Calculated properties

When hexagonal ordered Hf₀.₅Ti₀.₅As₀.₅Sb₀.₅ (P6₃mc) is calculated with revTPSS, the mean density of states in a window of roughly ±0.2 eV centred on EF is 0.654 states/eV per atom. We ran PBEsol on cubic RuAgRb₂F₆ (Fm-3m) and found that its mean density of states in a window of roughly ±0.2 eV centred on EF is 0.830 states/eV per atom, its spin polarization around the Fermi energy is -99.98 % and its largest local magnetic moment (spin contribution) is 0.614 μ_B. When cubic IrV (Pm-3m) is calculated with r2SCAN+SOC, the mean density of states in a window of roughly ±0.2 eV centred on EF is 1.021 states/eV per atom, the largest local magnetic moment (spin contribution) is 1.481 μ_B and the largest single-atom μ_orb (magnitude) is 0.053 μ_B. We ran r2SCAN+rVV10 on trigonal AlNi₄Hf₂Mg (P-3m1) and found that its mean density of states in a window of roughly ±0.2 eV centred on EF is 0.599 states/eV per atom. We ran rMS-RPBEl on tetragonal Ni₆TiSi (P4/mmm) and found that its mean density of states in a window of roughly ±0.2 eV centred on EF is 0.463 states/eV per atom. We ran LDA on hexagonal TiGe (P-6m2) (fixed SnGe cell) and found that its mean density of states in a window of roughly ±0.2 eV centred on EF is 1.571 states/eV per atom, its average vF is 1.411 10⁵ m/s, its spin polarization around the Fermi energy is -23.16 % and its largest local magnetic moment (spin contribution) is 0.422 μ_B. We ran r2SCAN+SOC on monoclinic Sn₄Ag₂Pt (C2/m) and found that its mean density of states in a window of roughly ±0.2 eV centred on EF is 0.291 states/eV per atom. When orthorhombic InLa₃Mg₂ (Cmmm) is calculated with MS0, the mean density of states in a window of roughly ±0.2 eV centred on EF is 0.960 states/eV per atom. When D022 NbAl3 (I4/mmm) is calculated with WC, the mean density of states in a window of roughly ±0.2 eV centred on EF is 0.157 states/eV per atom and the average vF is 2.942 10⁵ m/s. When rhombohedral Sn₂ZnFeO₆ (R3) is calculated with TASK, the mean density of states in a window of roughly ±0.2 eV centred on EF is 0.489 states/eV per atom, the spin polarization around the Fermi energy is -95.70 % and the largest local magnetic moment (spin contribution) is 3.813 μ_B. When rhombohedral ordered In₀.₇₅Al₀.₂₅P (R-3m) (under uniaxial strain of +3% in the [0001] direction) is calculated with OFR2 (remark: doubtful), the mean density of states in a window of roughly ±0.2 eV centred on EF is 0.497 states/eV per atom. When orthorhombic Fe₃Cr₅ (Cmmm) is calculated with PBEsol (remark: doubtful), the mean density of states in a window of roughly ±0.2 eV centred on EF is 1.095 states/eV per atom and the largest local magnetic moment (spin contribution) is 1.934 μ_B.